Computed values

ScTc3C [Pm-3m]
functional: r²SCAN+rVV10
largest atomic moment: 0.51 μB
magnetisation: 0.39 T
size of the spin polarisation at Fermi level: 13 %
lead of parallel spins over the best other order: 27 meV per magnetic atom

MnH3AsO6 [#173]
functional: r²SCAN+rVV10
largest atomic moment: 2.40 μB
magnetisation: 0.00 T
lead of parallel spins over the best other order: -2 meV per magnetic atom

PaNi$_5$ [F$\bar{4}$3m]
functional: r2SCAN meta-GGA
largest atomic moment: 0.29 μB
magnetisation: 0.13 T
size of the spin polarisation at Fermi level: 71 %

Ca$_2$La$_3$Ge$_3$ [P6$_3$/mcm]
functional: GGA-PBEsol
largest atomic moment: 0.06 μB
magnetisation: 0.03 T
size of the spin polarisation at Fermi level: 12 %

Cs$_6$K$_2$O [I4/mmm]
functional: r²SCAN+rVV10
largest atomic moment: 0.03 μB
magnetisation: 0.02 T
size of the spin polarisation at Fermi level: 14 %

Cr$_2$SeCl$_2$ [P$\bar{3}$m1]
functional: r²SCAN+rVV10
largest atomic moment: 3.51 μB
magnetisation: 0.00 T
size of the spin polarisation at Fermi level: 0.0 %
lead of parallel spins over the best other order: -6 meV per magnetic atom

CoTi2S4 [Fd-3m]
functional: GGA-PBEsol
remark: the magnetic order is undecided
largest atomic moment: 1.11 μB
magnetisation: 0.11 T
size of the spin polarisation at Fermi level: 73 %
lead of parallel spins over the best other order: 4 meV per magnetic atom

CaSc$_3$N$_4$ [Pm$\bar{3}$m]
functional: r2SCAN meta-GGA
remark: the magnetic order is undecided
largest atomic moment: 0.14 μB
magnetisation: 0.06 T
size of the spin polarisation at Fermi level: 27 %
lead of parallel spins over the best other order: 0.1 meV per magnetic atom

La$_6$MgSn [Fm$\bar{3}$m]
functional: r2SCAN meta-GGA
largest atomic moment: 0.13 μB
magnetisation: 0.05 T
size of the spin polarisation at Fermi level: 15 %

BaMn$_2$Ge$_2$O$_7$ [Cmcm]
functional: r2SCAN meta-GGA
largest atomic moment: 3.99 μB
magnetisation: 0.00 T
lead of parallel spins over the best other order: -53 meV per magnetic atom

NaYIr$_4$ [F$\bar{4}$3m]
functional: r2SCAN meta-GGA
largest atomic moment: 0.24 μB
magnetisation: 0.10 T
size of the spin polarisation at Fermi level: 5 %
lead of parallel spins over the best other order: 5 meV per magnetic atom

Cs$_2$CrCl$_6$ [I4/mmm]
functional: r²SCAN+rVV10
remark: the magnetic order is undecided
largest atomic moment: 1.96 μB
magnetisation: 0.00 T
lead of parallel spins over the best other order: -1 meV per magnetic atom

L10 NiPd [P4/mmm]
functional: r2SCAN meta-GGA
largest atomic moment: 0.96 μB
magnetisation: 0.55 T
size of the spin polarisation at Fermi level: 80 %
lead of parallel spins over the best other order: 59 meV per magnetic atom

perovskite DyCrO$_3$
functional: r²SCAN+U
remark: 4f moments left out
largest atomic moment: 2.37 μB
magnetisation: 0.00 T
lead of parallel spins over the best other order: -25 meV per magnetic atom
measured: ordered moment = 9.6 μB (for Dy, 1.5 K)

KTi2As2H [#123]
functional: r²SCAN+rVV10
remark: the magnetic order is undecided
largest atomic moment: 0.24 μB
magnetisation: 0.08 T
size of the spin polarisation at Fermi level: 53 %
lead of parallel spins over the best other order: 0.6 meV per magnetic atom

TlFeO2 [#122]
functional: r²SCAN+rVV10
largest atomic moment: 3.48 μB
magnetisation: 0.00 T
lead of parallel spins over the best other order: -470 meV per magnetic atom